Computed values

Formula & Space group & Method & Remark & Mixing energy relative to K$_3$TeH and Cs$_3$TeH in the Pm-3m structure [meV/atom] \\
\hline
Cs5KTe2H2 & I4/mmm & GGA-PBEsol & doubtful: the cell and its end members may not have kept one structure & 10.08 \\